Calculated properties

compound  space group  system  functional  result
La<sub>2</sub>Ag<sub>2</sub>O<sub>2</sub>TeS  P4mm  -  r2SCAN  field gradient Vzz (Ag) 1.78 ×10²¹ V/m²; field gradient's asymmetry (Ag) 0.54; field gradient Vzz (O) -0.53 ×10²¹ V/m²; field gradient's asymmetry (O) 0.01; quadrupole coupling size (O) 0.327 MHz; highest NQR line (O) 0.098 MHz
LaRu<sub>2</sub>CP  Cmcm  -  r2SCAN  resistivity times mean free path along worst axis 45.6 ×10⁻¹⁶ Ω m²
Li<sub>2</sub>AgBi<sub>3</sub>Se<sub>6</sub>  C2/m  -  r2SCAN  nearest neighbours (Li–Se) 2.82 Å; nearest neighbours (Ag–Se) 2.85 Å; nearest neighbours (Bi–Se) 2.89 Å
Hf5Ga2Bi  I4/mcm  -  r2SCAN  absorption of a small sphere in water (400 to 700 nm) 15 μm²/μm³; absorption of a small sphere in water (700 to 1350 nm) 7.3 μm²/μm³
Cr<sub>2</sub>P<sub>3</sub>  C2/m  -  r2SCAN  plasma frequency 2.01 eV; rms Fermi velocity 3.59 ×10⁵ m/s; resistivity times mean free path 44.8 ×10⁻¹⁶ Ω m²; lowest plasma frequency 1.24 eV; highest plasma frequency 2.72 eV; resistivity times mean free path along best axis 26.0 ×10⁻¹⁶ Ω m²
YScBiTe  R3m  -  r²SCAN+rVV10  magnetisation 0.073 T; spin polarisation at Fermi level 7 %
MnNi<sub>2</sub>Pt<sub>3</sub>  Cmmm  -  r2SCAN  resistivity times mean free path along worst axis 18.2 ×10⁻¹⁶ Ω m²; spin polarisation of current 57 %
BaMg<sub>2</sub>Sb<sub>2</sub>  I4/mmm  -  r²SCAN+rVV10  nearest neighbours (Mg–Sb) 2.87 Å; nearest neighbours (Ba–Sb) 3.75 Å
W<sub>3</sub>Mo  Fm-3m  -  r2SCAN  volume 15.8 Å³ per atom
FeSb(P<sub>2</sub>O<sub>7</sub>)<sub>2</sub>  Pna2<sub>1</sub>  recoil-free γ-ray resonance absorption by antimony-121  r2SCAN  isomer shift against InSb (Sb) 9.78 mm/s; quadrupole coupling (Sb) -1.47 mm/s; field gradient Vzz (Sb) 3.35 ×10²¹ V/m²; field gradient's asymmetry (Sb) 0.30
Li4FeSbO6  C2  -  r²SCAN+U  mean Bader charge (Li) 0.90 e; mean Bader charge (Fe) 1.89 e; mean Bader charge (Sb) 3.01 e; mean Bader charge (O) -1.42 e
Cs<sub>2</sub>CuScCl<sub>6</sub>  Fm-3m  -  r²SCAN+SOC  valence spin splitting 0.00 meV; valence spin splitting coefficient α 0.00 eV Å; conduction split off energy 0.023 eV; conduction spin splitting 0.00 meV; conduction spin splitting coefficient α 0.00 eV Å